Compound	Case	Theory	Result
second transition state in the aqueous cleavage of the Si-O bond of SiH2(OSiH3)-OSiH3 (a cluster model of hydrogen silsesquioxane) by HF	3 further explicit waters, etchant at 1 mol/L, associative path; at this point: Si-O breaks and 2 H transfers	B3LYP-D4/C-PCM	Si-O bond distance (bond to the leaving group) 1.816 Å; abs(ν_imag) 480 cm⁻¹
second transition state for HF-assisted hydrolysis of the Si–O bond in the SiO2 cluster model SiF3-OSi(OH)3 in aqueous solution	3 further explicit waters, etchant at 1 mol/L, associative path; at this point: 2 H transfers	B3LYP-D4/C-PCM	Si-O bond distance (bond to the leaving group) 1.657 Å; abs(ν_imag) 459 cm⁻¹
second transition state for H3PO4-assisted hydrolysis of the Si–O bond in the SiO2 cluster model Si(OSiH3)3-OH in aqueous solution	3 further explicit waters, etchant at 1 mol/L, associative path; at this point: Si-O breaks	B3LYP-D4/C-PCM	Si-O bond distance (bond to the leaving group) 2.296 Å; abs(ν_imag) 85 cm⁻¹
first transition state in the aqueous cleavage of the Si-O bond of Si(CH3)(OH)2-OH (a cluster model of a low-k organosilicate) by H3PO4	3 further explicit waters, etchant at 1 mol/L, associative path; at this point: Si-O forms and H transfer	B3LYP-D4/C-PCM	Si-O bond distance (bond to the leaving group) 1.674 Å; abs(ν_imag) 458 cm⁻¹; bond-forming Si–O distance 1.975 Å; angle of the bond being formed to the leaving-group bond 91 deg
third transition state in the aqueous cleavage of the Si-O bond of Si(OH)3-OH by HF	3 further explicit waters, etchant at 1 mol/L, associative path; at this point: Si-O breaks	B3LYP-D4/C-PCM	Si-O bond distance (bond to the leaving group) 2.289 Å; abs(ν_imag) 137 cm⁻¹
first transition state in the aqueous cleavage of the Si-O bond of Si(CH=CH2)(OH)2-OSiH3 (a cluster model of a low-k film or a silane's monolayer) by H3PO4	3 further explicit waters, etchant at 1 mol/L, associative path; at this point: Si-O forms	B3LYP-D4/C-PCM	Si-O bond distance (bond to the leaving group) 1.706 Å; abs(ν_imag) 54 cm⁻¹; bond-forming Si–O distance 2.099 Å; angle of the bond being formed to the leaving-group bond 175 deg
the third intermediate in the aqueous cleavage of the Si-O bond of Si(OH)2F-OSiH3 (a cluster model of SiO2) by NH3	3 further explicit waters, etchant at 1 mol/L, associative path; at this point: adduct	B3LYP-D4/C-PCM	Si-O bond distance (bond to the leaving group) 1.958 Å; Si–N distance to the incoming group 1.952 Å; angle between the newly formed bond and the leaving-group bond 176 deg
second intermediate in Si–O bond cleavage of Si(OH)3-OSi(OSiH3)3 (SiO2 cluster model) by HF in water	3 further explicit waters, etchant at 1 mol/L, associative path; at this point: adduct	B3LYP-D4/C-PCM	Si-O bond distance (bond to the leaving group) 1.674 Å; Si–F distance to the incoming group 1.757 Å; angle between the newly formed bond and the leaving-group bond 90 deg
reaction intermediate for Si–O bond cleavage by H2F3⁻ in the SiO2 cluster model Si(OSiH3)(OH)2-OSiH3 in aqueous solution	3 further explicit waters, etchant at 1 mol/L, associative path; at this point: adduct	B3LYP-D4/C-PCM	Si-O bond distance (bond to the leaving group) 1.752 Å; Si–F distance to the incoming group 1.759 Å; angle between the newly formed bond and the leaving-group bond 179 deg
transition state in the aqueous cleavage of the Si-O bond of Si(CH3)(OH)2-OSiH3 (a cluster model of a low-k organosilicate) by water (helped by HF)	3 further explicit waters, etchant at 1 mol/L, direct path with no adduct; at this point: Si-O forms, Si-O breaks and 5 H transfers	B3LYP-D4/C-PCM	Si-O bond distance (bond to the leaving group) 1.871 Å; abs(ν_imag) 282 cm⁻¹; bond-forming Si–O distance 1.834 Å; angle of the bond being formed to the leaving-group bond 176 deg
the second transition state in the aqueous cleavage of the Si-O bond of Si(NH2)3-OSiH3 (a cluster model of silicon oxynitride) by HF	3 further explicit waters, etchant at 1 mol/L, associative path; at this point: 2 H transfers	B3LYP-D4/C-PCM	Si-O bond distance (bond to the leaving group) 1.728 Å; abs(ν_imag) 494 cm⁻¹
first intermediate in the aqueous cleavage of the Si-O bond of Si(OH)3-OH by HF	3 further explicit waters, etchant at 1 mol/L, associative path; at this point: adduct	B3LYP-D4/C-PCM	Si-O bond distance (bond to the leaving group) 1.774 Å; Si–F distance to the incoming group 1.742 Å; angle between the newly formed bond and the leaving-group bond 178 deg
gas-phase reaction SiCl3(CH2CH2CH3) + HOSiH2OSiH2OH → SiCl2(CH2CH2CH3)(OSiH2OSiH2OH) + HCl	second reactant: a molecular model of a pair of neighbouring silanols; surface modeled: silica	ωB97X-D3(BJ)	length of the new silicon–oxygen bond in the first reaction product 1.62 Å; Mayer bond order of the first product's new silicon–oxygen bond 1.22; net atomic charge on the first product's reaction-site Si from Hirshfeld population analysis 0.44 e; length of the newly formed H–Cl bond in the second product 1.28 Å; Mayer bond order of the second product's new hydrogen–chlorine bond 0.99
fourth intermediate in the aqueous cleavage of the Si-O bond of SiF3-OB(OH)2 (a cluster model of borosilicate glass) by H3PO4	3 further explicit waters, etchant at 1 mol/L, associative path; at this point: adduct	B3LYP-D4/C-PCM	Si-O bond distance (bond to the leaving group) 2.097 Å
Si(OH)2F-OSiH3 cluster model of SiO2 at the second transition state of silicon–oxygen bond scission by OH⁻ in aqueous medium	3 further explicit waters, etchant at 1 mol/L, associative path; at this point: Si-O breaks	B3LYP-D4/C-PCM	Si-O bond distance (bond to the leaving group) 2.361 Å; abs(ν_imag) 110 cm⁻¹
second transition state in the aqueous cleavage of the Si-O bond of SiF2-O in the ring SiF2O(SiH2O)4 (a cluster model of SiO2) by OH⁻	3 further explicit waters, etchant at 1 mol/L, associative path; at this point: Si-O breaks	B3LYP-D4/C-PCM	Si-O bond distance (bond to the leaving group) 2.747 Å; abs(ν_imag) 73 cm⁻¹
the first transition state in the aqueous cleavage of the Si-O bond of SiF-O at a corner of the cage Si4O6, whose other corners bear H (a cluster model of SiO2) by F⁻	3 further explicit waters, etchant at 1 mol/L, associative path; at this point: Si-F forms	B3LYP-D4/C-PCM	Si-O bond distance (bond to the leaving group) 1.639 Å; abs(ν_imag) 46 cm⁻¹; bond-forming Si–F distance 2.913 Å; angle of the bond being formed to the leaving-group bond 76 deg
the second intermediate in the aqueous cleavage of the Si-O bond of Si(OH)2F-OSiH3 (a cluster model of SiO2) by water (helped by H3PO4)	3 further explicit waters, etchant at 1 mol/L, associative path; at this point: adduct	B3LYP-D4/C-PCM	Si-O bond distance (bond to the leaving group) 1.758 Å
third intermediate in the aqueous cleavage of the Si-O bond of SiF3-OSiH3 (a cluster model of SiO2) by HF2⁻	3 further explicit waters, etchant at 1 mol/L, associative path; at this point: adduct	B3LYP-D4/C-PCM	Si-O bond distance (bond to the leaving group) 1.894 Å
third transition state in the aqueous cleavage of the Si-O bond of SiF3-OSi(NH2)3 (a cluster model of silicon oxynitride) by water	3 further explicit waters, in pure water, associative path; at this point: H transfer	B3LYP-D4/C-PCM	Si-O bond distance (bond to the leaving group) 1.812 Å; abs(ν_imag) 523 cm⁻¹
second transition state in the aqueous cleavage of the Si-O bond of Si(CH3)3-OSi(OH)3 (a cluster model of a silylated oxide or low-k film) by F⁻	3 further explicit waters, etchant at 1 mol/L, associative path; at this point: Si-O breaks	B3LYP-D4/C-PCM	Si-O bond distance (bond to the leaving group) 2.258 Å; abs(ν_imag) 72 cm⁻¹
second transition state in the aqueous cleavage of the Si-O bond of Si(OH)3-OHf(OH)3 (a cluster model of a silicate of Hf) by H3PO4	3 further explicit waters, etchant at 1 mol/L, associative path; at this point: Si-O breaks	B3LYP-D4/C-PCM	Si-O bond distance (bond to the leaving group) 2.263 Å; abs(ν_imag) 131 cm⁻¹
first intermediate in the aqueous cleavage of the Si-O bond of Si(OSiH3)2Cl-OSiH3 (a cluster model of SiO2) by water	3 further explicit waters, in pure water, associative path; at this point: adduct	B3LYP-D4/C-PCM	Si-O bond distance (bond to the leaving group) 1.628 Å
first transition state in the aqueous cleavage of the Si-O bond of SiF2-O in the ring SiF2O(SiH2O)4 (a cluster model of SiO2) by HF	3 further explicit waters, etchant at 1 mol/L, associative path; at this point: Si-F forms and H transfer	B3LYP-D4/C-PCM	Si-O bond distance (bond to the leaving group) 1.607 Å; abs(ν_imag) 219 cm⁻¹; bond-forming Si–F distance 2.333 Å; angle of the bond being formed to the leaving-group bond 81 deg